DFT results

Al₂Cu₄MgTi (P4/mmm) by r²SCAN -> imaginary dielectric function ε2 (interband only) at 3 eV 19, imaginary dielectric function ε2 (interband only) at 5 eV 10